Calculations on Ba3Rh(CN)3 (space group P63/m) with r2SCAN meta-GGA yield a mean atomic volume of 22 Å^3/atom.

Calculations on YCu2Ge2 (space group I4/mmm) with r2SCAN+rVV10 yield a crystal density of 7.27 g/cm^3, a decomposition energy (negative if stable) of -50 meV per atom, an E_coh of 4.72 eV/atom and a Fermi-level density of states of 0.22 per eV per atom.

Calculations on the (110) facet of V3Ga2N (space group P4132) with r2SCAN meta-GGA yield a work function of 4.4 eV.

Calculations on Ag2ZnGeS4 (space group Pc) (temperature: 300) with Boltzmann equation in r2SCAN yield an orientation-averaged phonon thermal conductivity at 300 K from r²SCAN Boltzmann transport calculations of 0.65 W/(m·K), a minimum over directions of the lattice thermal conductivity κ_l at 300 K from r2SCAN Boltzmann transport of 0.58 W/(m·K), a ratio of κ_L in the most conductive direction to that in the least conductive at 300 K (Boltzmann transport, r²SCAN) of 1.22, a r2SCAN Boltzmann-equation mean phonon linewidth relative to frequency at 300 K of 4.24 % and a proportion of κ_L due to wave-like phonon tunnelling at 300 K (Boltzmann equation, r2SCAN) of 19.99 %.